DFT results

Within DD-PBE0 on HSE06 geometries, a vacancy of Zn next to interstitial H in InGaZnO4 [P2/m] (Ga and Zn ordered in rows, charge 0, spin 1/2, about C1 symmetry, nucleus: Ga with 4 O at 1.82 to 1.88 Å, 2.69 Å from the atom with the most spin) (remark: this charge is never the stable one) is found to have a net spin within the atom's Voronoi cell of -0.003 electrons.
A vacancy of Hf in monoclinic HfO2 [P21/c] (charge +1, spin 1/2, about C1 symmetry, nucleus: Hf with 7 O at 2.04 to 2.22 Å, 2.22 Å from the atom with the most spin) was studied in HSE06 (remark: a lower, rearranged state exists; the state is in doubt), where its net spin within the atom's Voronoi cell equals -0.006 electrons, its p-orbital spin population in the atom's PAW sphere equals -0.001 electrons and its d-projected spin magnetization within the atom's PAW sphere equals -0.006 electrons.